{"compound": "Pt2P", "space_group": "#140", "system": "on the lattice of Ni2P", "method": "DFT-HSE06", "mean density of states in a window of roughly ±0.4 eV centred on E_F [states/eV per atom]": 0.307}
{"compound": "cupric sulfide", "space_group": "#14", "system": "on the lattice of AuS", "method": "WC", "mean density of states in a window of roughly ±0.4 eV centred on E_F [states/eV per atom]": 0.550}